First-principles data

1. Hg₃ZnSeTe₃ (No. 25): DFT-PBEsol shear modulus (Hill average) 15.89 GPa, Young's modulus (Hill average) 42.75 GPa, Poisson's ratio (Hill average) 0.345, longitudinal speed of sound in a polycrystal 3.002 km/s, transverse speed of sound in a polycrystal 1.460 km/s, elastic Debye temperature 154.7 K
2. Ag₅Al₂ (No. 139): PET-MAD-S 1.6 (machine-learned potential) shear modulus (Hill average) 26.70 GPa, Young's modulus (Hill average) 72.52 GPa, elastic constant C11 114.8 GPa, elastic constant C12 64.84 GPa, elastic constant C13 80.36 GPa, elastic constant C33 87.99 GPa
3. Rh₄Ni₂In₂BC (No. 139): HSE03 shear modulus (Hill average) 60.58 GPa, Young's modulus (Hill average) 166.1 GPa, highest zone-centre vibration of the computed cell 713.4 cm⁻¹, energy of mixing from Rh2NiInB and Rh2NiInC in the P4/mmm structure -0.308 meV/atom, Poisson's ratio (Hill average) 0.371, longitudinal speed of sound in a polycrystal 5.419 km/s
4. Ta₈W (No. 139): EAM (force field) shear modulus (Hill average) 73.67 GPa, Young's modulus (Hill average) 197.0 GPa, elastic constant C11 277.4 GPa, elastic constant C12 166.1 GPa, elastic constant C13 165.1 GPa, elastic constant C33 268.4 GPa
5. Li3AcP2 (P-3m1): DFT-PBEsol shear modulus (Hill average) 43.01 GPa, Young's modulus (Hill average) 102.9 GPa, Poisson's ratio (Hill average) 0.197, longitudinal speed of sound in a polycrystal 4.949 km/s, transverse speed of sound in a polycrystal 3.042 km/s, elastic Debye temperature 378.3 K
6. W₂Mo₅CrN₈ (No. 156): PET-OMat-S (machine-learned potential) shear modulus (Hill average) 192.3 GPa, Young's modulus (Hill average) 481.6 GPa, elastic constant C11 551.1 GPa, elastic constant C12 209.4 GPa, elastic constant C13 173.1 GPa, elastic constant C33 711.0 GPa
7. KLi₂LaI₆ (No. 146): MACE-MPA-0 (machine-learned potential) shear modulus (Hill average) 4.25 GPa, Young's modulus (Hill average) 11.47 GPa, elastic constant C11 20.78 GPa, elastic constant C12 12.52 GPa, elastic constant C13 7.44 GPa, elastic constant C33 19.24 GPa
8. NaBaNb₂O₆ (No. 123): MACE-MPA-0 (machine-learned potential) shear modulus (Hill average) 84.22 GPa, Young's modulus (Hill average) 215.4 GPa, elastic constant C11 272.3 GPa, elastic constant C12 134.6 GPa, elastic constant C13 81.61 GPa, elastic constant C33 320.2 GPa
9. Ta₂Nb₃Ru (No. 65): SevenNet-0 (machine-learned potential) shear modulus (Hill average) 15.18 GPa, Young's modulus (Hill average) 44.40 GPa, Poisson's ratio (Hill average) 0.463, longitudinal speed of sound in a polycrystal 4.336 km/s, transverse speed of sound in a polycrystal 1.141 km/s, elastic Debye temperature 149.0 K
10. ZrTa2Al4 (I4/mmm): PET-OMat-S (machine-learned potential) shear modulus (Hill average) 80.34 GPa, Young's modulus (Hill average) 199.4 GPa, elastic constant C11 227.9 GPa, elastic constant C12 79.98 GPa, elastic constant C13 85.60 GPa, elastic constant C33 197.4 GPa
11. Cs₂CdGeS₄ (No. 82): MACE-MPA-0 (machine-learned potential) shear modulus (Hill average) 8.62 GPa, Young's modulus (Hill average) 22.95 GPa, elastic constant C11 49.17 GPa, elastic constant C12 21.18 GPa, elastic constant C13 15.26 GPa, elastic constant C33 22.10 GPa
12. Co₇Pd₄Ni₃ (No. 156): EAM (force field) shear modulus (Hill average) 56.67 GPa, Young's modulus (Hill average) 152.6 GPa, elastic constant C11 248.4 GPa, elastic constant C12 144.1 GPa, elastic constant C13 108.1 GPa, elastic constant C33 274.5 GPa
13. HgZn₃STe₃ (No. 38): Stillinger-Weber (force field) shear modulus (Hill average) 21.09 GPa, Young's modulus (Hill average) 56.44 GPa, Poisson's ratio (Hill average) 0.338, longitudinal speed of sound in a polycrystal 3.741 km/s, transverse speed of sound in a polycrystal 1.852 km/s, elastic Debye temperature 205.3 K
14. Li₂CaBr₄ (No. 12): PET-MAD-S 1.6+D3(BJ) (machine-learned potential) shear modulus (Hill average) 6.11 GPa, Young's modulus (Hill average) 16.12 GPa, Poisson's ratio (Hill average) 0.321, longitudinal speed of sound in a polycrystal 2.678 km/s, transverse speed of sound in a polycrystal 1.376 km/s, elastic Debye temperature 152.1 K
15. BaAu₂SnSe₄ (No. 23): PET-OMat-S (machine-learned potential) shear modulus (Hill average) 7.99 GPa, Young's modulus (Hill average) 21.65 GPa, highest zone-centre vibration of the computed cell 218.1 cm⁻¹, Poisson's ratio (Hill average) 0.355, longitudinal speed of sound in a polycrystal 2.327 km/s, transverse speed of sound in a polycrystal 1.104 km/s
16. Ag₂PbBr₄ (No. 12): MACE-MPA-0 (machine-learned potential) (remark: doubtful: the cell is unstable against strain in DFT) shear modulus (Hill average) 4.82 GPa, Young's modulus (Hill average) 12.95 GPa, Poisson's ratio (Hill average) 0.344, longitudinal speed of sound in a polycrystal 2.011 km/s, transverse speed of sound in a polycrystal 0.981 km/s, elastic Debye temperature 100.1 K
17. Sc8Fe3RuPd4 (I4/mmm): SevenNet-0 (machine-learned potential) shear modulus (Hill average) 16.43 GPa, Young's modulus (Hill average) 47.19 GPa, highest zone-centre vibration of the computed cell 258.3 cm⁻¹, energy of mixing from Sc2RuPd and Sc2FePd in the P4/mmm structure -0.652 meV/atom, Poisson's ratio (Hill average) 0.436, longitudinal speed of sound in a polycrystal 4.711 km/s
18. RuCo5Cu2 (P-6m2): PET-OMat-S (machine-learned potential) shear modulus (Hill average) 78.47 GPa, Young's modulus (Hill average) 206.5 GPa, elastic constant C11 313.2 GPa, elastic constant C12 157.5 GPa, elastic constant C13 104.8 GPa, elastic constant C33 322.4 GPa
19. ordered Sn₀.₈Ge₀.₂Te (No. 79): PET-OMAD-S (machine-learned potential) shear modulus (Hill average) 20.20 GPa, Young's modulus (Hill average) 51.43 GPa, elastic constant C11 103.2 GPa, elastic constant C12 17.75 GPa, elastic constant C13 -0.84 GPa, elastic constant C33 102.7 GPa
20. AuInTe₂ (No. 49): rVV10 shear modulus (Hill average) 10.43 GPa, Young's modulus (Hill average) 26.76 GPa, Poisson's ratio (Hill average) 0.283
21. Mg6In2Ga (P-62m): PET-OMat-S (machine-learned potential) shear modulus (Hill average) 18.43 GPa, Young's modulus (Hill average) 48.28 GPa, elastic constant C11 75.31 GPa, elastic constant C12 33.64 GPa, elastic constant C13 26.04 GPa, elastic constant C33 62.60 GPa
22. LaSeS (No. 8): MACE-MPA-0+D3(BJ) (machine-learned potential) shear modulus (Hill average) 21.80 GPa, Young's modulus (Hill average) 57.45 GPa, highest zone-centre vibration of the computed cell 350.7 cm⁻¹, energy of mixing from LaSe2 and LaS2 in the Immm structure 27.16 meV/atom, Poisson's ratio (Hill average) 0.318, longitudinal speed of sound in a polycrystal 3.974 km/s
23. Mg₂LaPt (No. 63): PET-OMAD-S (machine-learned potential) shear modulus (Hill average) 27.50 GPa, Young's modulus (Hill average) 71.69 GPa, Poisson's ratio (Hill average) 0.304, longitudinal speed of sound in a polycrystal 3.757 km/s, transverse speed of sound in a polycrystal 1.995 km/s, elastic Debye temperature 233.4 K
24. CoPt₂Ni₂Si₄ (No. 156): PET-OMat-S (machine-learned potential) shear modulus (Hill average) 13.88 GPa, Young's modulus (Hill average) 40.28 GPa, elastic constant C11 183.2 GPa, elastic constant C12 120.3 GPa, elastic constant C13 104.8 GPa, elastic constant C33 221.1 GPa
25. YCu₃P₂ (No. 12): PET-OMat-S (machine-learned potential) shear modulus (Hill average) 36.82 GPa, Young's modulus (Hill average) 95.83 GPa, Poisson's ratio (Hill average) 0.301, longitudinal speed of sound in a polycrystal 4.529 km/s, transverse speed of sound in a polycrystal 2.415 km/s, elastic Debye temperature 325.9 K
26. YSc₅Rh₃Pd₃ (No. 44): PET-MAD-S 1.6 (machine-learned potential) shear modulus (Hill average) 39.30 GPa, Young's modulus (Hill average) 105.8 GPa, highest zone-centre vibration of the computed cell 255.1 cm⁻¹, energy of mixing from Sc2RhPd and Y2RhPd in the Fm-3m structure 16.12 meV/atom, Poisson's ratio (Hill average) 0.346, longitudinal speed of sound in a polycrystal 4.777 km/s
27. CuCd₂GaTe₃S (No. 8): PET-OMat-S (machine-learned potential) shear modulus (Hill average) 18.27 GPa, Young's modulus (Hill average) 48.15 GPa, highest zone-centre vibration of the computed cell 265.5 cm⁻¹, energy of mixing from CuCd2GaTe4 and CuCd2GaS4 in the I-42m structure 19.97 meV/atom, Poisson's ratio (Hill average) 0.318, longitudinal speed of sound in a polycrystal 3.541 km/s
28. Ti₃Cu₂AgS₈ (No. 166): PET-MAD-S 1.6 (machine-learned potential) shear modulus (Hill average) 29.87 GPa, Young's modulus (Hill average) 80.46 GPa, elastic constant C11 137.2 GPa, elastic constant C12 58.92 GPa, elastic constant C13 62.26 GPa, elastic constant C33 147.1 GPa
29. NaCd₂InS₄ (No. 8): DFT-PBEsol shear modulus (Hill average) 12.47 GPa, Young's modulus (Hill average) 34.39 GPa, Poisson's ratio (Hill average) 0.379, longitudinal speed of sound in a polycrystal 3.998 km/s, transverse speed of sound in a polycrystal 1.767 km/s, elastic Debye temperature 201.7 K
30. Ta₃MoC₄ (No. 221): PET-MAD-S 1.6 (machine-learned potential) shear modulus (Hill average) 143.0 GPa, Young's modulus (Hill average) 365.2 GPa, highest zone-centre vibration of the computed cell 551.3 cm⁻¹, energy of mixing from TaC and MoC in the Fm-3m structure -0.857 meV/atom, Poisson's ratio (Hill average) 0.277, longitudinal speed of sound in a polycrystal 5.951 km/s
31. Ca₂CoWO₆ (No. 225): PET-OMat-S (machine-learned potential) shear modulus (Hill average) 64.46 GPa, Young's modulus (Hill average) 168.9 GPa, elastic constant C11 246.7 GPa, elastic constant C12 99.48 GPa, elastic constant C44 58.99 GPa, highest zone-centre vibration of the computed cell 877.2 cm⁻¹
32. Na₂TeI₆ (No. 148): r2SCAN+D3(BJ) shear modulus (Hill average) 6.73 GPa, Young's modulus (Hill average) 16.98 GPa, elastic constant C11 24.83 GPa, elastic constant C12 7.65 GPa, elastic constant C13 6.71 GPa, elastic constant C33 17.18 GPa